crystal & space group & system & theory & remark & result \\
\hline
GeSi$_{7}$ & No. 25 & ε_[001] = +2%, uniaxial & DFT (r2SCAN) & - & a-axis length 3.848 Å; unit-cell parameter b 7.695 Å; unit-cell edge length c 5.566 Å; density 2.713 g/cm3; average nearest-neighbor distance 2.366 Å; shortest bond length from Si to its first coordination sphere 2.359 Å \\
Ti$_{2}$W$_{2}$Si$_{3}$Ge & No. 6 & - & DFT (r2SCAN) & - & bulk resistivity at room temperature 25.9 micro-ohm cm \\
ZnPtIrTa & No. 119 & - & PET-OMat-S (machine-learned potential) & - & lowest ω$_{opt}$(Γ) (< 0 if imaginary) 114.8 cm⁻¹ \\
LiScAgAl & F-43m & - & DFT (r2SCAN) & - & density 4.605 g/cm3; average nearest-neighbor distance 2.797 Å; a-axis length 6.458 Å; avg. NN distance at the Ag site (8 neighbors) 2.797 Å \\
Hg$_{3}$Zn$_{2}$MgS$_{5}$Se & No. 8 & - & LAK & doubtful: it includes the strain energy of another functional's geometry & mixing energy relative to MgZn$_{5}$S$_{5}$Se and MgHg$_{5}$S$_{5}$Se in the Cm structure 11.29 meV/atom \\
HgCd$_{3}$Te$_{4}$ & No. 6 & - & DFT (r2SCAN) & - & a-axis length 7.603 Å; unit-cell parameter b 4.636 Å; unit-cell edge length c 8.022 Å; density 6.156 g/cm3; average nearest-neighbor distance 2.839 Å; cell angle beta (conventional cell) 90.00 deg \\
VSrF$_{6}$ & No. 166 & - & r2SCAN-L & - & maximum atom-resolved spin moment 0.940 μB \\
GaAlSc$_{2}$ & No. 225 & - & DFT (r2SCAN) & - & formation energy -0.55 eV/atom \\
PtV$_{3}$Hf$_{2}$ & No. 166 & - & HSEsol+SOC & without LO-TO splitting & highest-frequency Γ mode without LO–TO splitting 333 cm⁻¹ \\
Ga$_{3}$InP$_{3}$Sb & No. 160 & - & TM & - & density of states within about 0.2 eV of the Fermi energy 0.144 states/eV per atom \\
Sr$_{2}$AsI & No. 166 & ε_[1$\bar{1}$00] = +3%, uniaxial & DFT (r2SCAN) & without LO-TO splitting & highest-frequency Γ mode without LO–TO splitting 153 cm⁻¹ \\
Al$_{2}$InP$_{3}$ & No. 71 & at the lattice parameters of GaAl$_{2}$P$_{3}$ & DFT (PBEsol) & - & density of states within about 0.2 eV of the Fermi energy 0.399 states/eV per atom \\
AuPd4 & I4/mmm & - & DFT (r2SCAN) & - & volume per atom 15.5 Å³/atom \\
Rb$_{3}$KN$_{4}$F$_{2}$ & Cm & - & DFT (r2SCAN) & - & average bond length from K to its 8 closest atoms 2.868 Å; average bond length from Rb to its 8 closest atoms 2.963 Å \\
CuO & F-43m & +2.4% uniaxial strain along [110], other dimensions held & DFT (PBEsol) & - & lowest ω$_{opt}$(Γ) (< 0 if imaginary) 299.1 cm⁻¹ \\
Ru$_{3}$Zr$_{2}$Si & No. 166 & - & PET-OMat-S (machine-learned potential) & - & bulk elastic modulus 184 GPa \\
MoNiGa & I4mm & on the lattice of TaNiGa & MACE-MPA-0 (machine-learned potential) & - & lowest ω$_{opt}$(Γ) (< 0 if imaginary) 95.39 cm⁻¹ \\
CdSrCs$_{2}$Cl$_{6}$ & No. 225 & ε$_{biax}$ = +0.8% in the (110) plane & r2SCAN+D4 & - & strain energy per atom 0.600 meV/atom; average of the two in-plane principal stresses (tension taken as positive) 0.371 GPa \\
Au$_{3}$Pt & No. 12 & - & hybrid DFT (HSE06) & without LO-TO splitting & highest-frequency Γ mode without LO–TO splitting 160 cm⁻¹ \\
Zn$_{5}$Pt$_{3}$ & No. 65 & - & hybrid DFT (HSE06) & - & density of states within about 0.2 eV of the Fermi energy 0.200 states/eV per atom \\
PtNiNb$_{6}$ & No. 200 & - & DFT (r2SCAN) & without LO-TO splitting & highest-frequency Γ mode without LO–TO splitting 271 cm⁻¹ \\
SnInZr$_{2}$ & No. 123 & - & DFT (PBEsol) & - & density of states within about 0.2 eV of the Fermi energy 0.552 states/eV per atom; average electron speed at the Fermi level 5.112 10⁵ m/s; G$_{VRH}$ 32.62 GPa; Hill Young's modulus E$_{H}$ 88.73 GPa; single-crystal elastic constant C11 180.2 GPa; single-crystal elastic constant C12 53.30 GPa \\
SnPtScLi & No. 216 & - & MACE-MPA-0 (machine-learned potential) & - & lowest ω$_{opt}$(Γ) (< 0 if imaginary) 132.1 cm⁻¹ \\
Rb2NaLiZn2Se4 & C222 & - & DFT (PBEsol) & - & formation energy -0.98 eV/atom \\
Bi$_{2}$BaO$_{6}$ & No. 162 & - & mTASK & - & m$_{e}$* 0.65 m0 \\
PtSnS$_{2}$Se$_{2}$ & No. 12 & uniaxial strain ∥ [001]: +1.6%, transverse dimensions constant & rVV10 & - & lowest ω$_{opt}$(Γ) (< 0 if imaginary) 78.55 cm⁻¹ \\
ZrLiNaF$_{6}$ & No. 149 & - & DFT (r2SCAN) & - & volume per atom 12.3 Å³/atom \\
TaTiBa$_{2}$O$_{6}$ & No. 123 & at the lattice parameters of Ba$_{2}$ZrTaO$_{6}$ & DFT (PBEsol) & - & phonon-limited basal-plane resistivity at room temperature 35.38 micro-ohm cm; ρ$_{c}$ (phonon-limited, 300 K) 42.47 micro-ohm cm; λ$_{e}$-ph 0.307; electron mean free path (EMFP) at room temperature 6.091 nm \\
Cs2N3I & P4/mbm & - & rMS-RPBEl & - & formation energy -0.53 eV/atom \\
RuNO2F6 & Cmmm & at 1.5 GPa & HSE06+D3(BJ) & without LO-TO splitting & highest-frequency Γ mode without LO–TO splitting 2529 cm⁻¹ \\
SrLiSb & No. 129 & at the lattice parameters of LiBaSb & DFT (r2SCAN) & - & average nearest-neighbor distance 3.158 Å; avg. NN distance at the Sr site (10 neighbors) 3.584 Å \\
GaAgCaTe$_{3}$ & No. 8 & - & DFT (PBEsol) & - & formation energy -0.55 eV/atom \\